Calculated properties

crystal  theory  remark  result
a-(In2O3)0.421(Al2O3)0.167(ZnO)0.254(SnO2)0.159  r2SCAN+rVV10  a learned potential made the glass  mass density 6.04 g cm⁻³
amorphous Si38Zr36La26 oxide  r2SCAN+rVV10  a learned potential made the glass  constant-volume specific heat (harmonic approximation, 100 K) 0.193 J/(g K); constant-volume specific heat (harmonic approximation, 150 K) 0.289 J/(g K); constant-volume specific heat (harmonic approximation, 200 K) 0.363 J/(g K); constant-volume specific heat (harmonic approximation, 250 K) 0.420 J/(g K); constant-volume specific heat (harmonic approximation, 300 K) 0.464 J/(g K); constant-volume specific heat (harmonic approximation, 400 K) 0.525 J/(g K)
a-(TiO2)0.67(WO3)0.24(SiO2)0.09  r2SCAN+rVV10  a learned potential made the glass  constant-volume specific heat (harmonic approximation, 100 K) 0.198 J/(g K); constant-volume specific heat (harmonic approximation, 150 K) 0.304 J/(g K); constant-volume specific heat (harmonic approximation, 200 K) 0.387 J/(g K); constant-volume specific heat (harmonic approximation, 250 K) 0.452 J/(g K); constant-volume specific heat (harmonic approximation, 300 K) 0.501 J/(g K); constant-volume specific heat (harmonic approximation, 400 K) 0.568 J/(g K)
a-(SiO2)0.71(B2O3)0.29  r2SCAN+rVV10  a learned potential made the glass  optical dielectric constant 2.15; ε_static 3.66